Computed values

optB88-vdW//rev-vdW-DF2 gives *NH3 → *NH2 + *H on Mo(110) predosed with fluorine to 10.7 atoms nm⁻² (supercell area of 1.12 nm²) (remark: the same calculation in rev-vdW-DF2 missed its lab check on clean surfaces' barriers; the layer has a lower arrangement that the search missed; the barrier may be too high, as the path starts above the reactants' lowest state) an activation barrier relative to the adsorbed reactant of 1.00 eV, an activation energy of the reverse reaction from the separately adsorbed products of 1.42 eV and a TS energy shift, covered minus clean surface, gas-referenced of 0.00 eV.
rev-vdW-DF2 gives the decomposition of surface-bound NH2 to surface-bound NH and hydrogen adatom on Ru(10-15) (remark: this method missed its lab check) an activation barrier relative to the adsorbed reactant of 1.15 eV.
rev-vdW-DF2 gives RhO(CH2CHCH2)* → RhO* + CH2CHCH2* on Rh(211) (remark: this method missed its lab check) an activation barrier relative to the adsorbed reactant of 0.17 eV.
RPBE//rev-vdW-DF2 gives cyclo[CH2CH2CH2CH2CHCH]* → cyclo[CH2CH2CH2CHCHCH]* + H* on Si-terminated tetragonal MoSi2(112) an activation barrier relative to the adsorbed reactant of 0.73 eV and an apparent activation energy relative to the gas-phase reactant of 0.46 eV.
rev-vdW-DF2 gives the elementary step CH3NH* → CH3N* + H* at the Al/Sc-terminated (111) surface of Al3Sc (remark: this method missed its lab check) an activation barrier relative to the adsorbed reactant of 0.79 eV.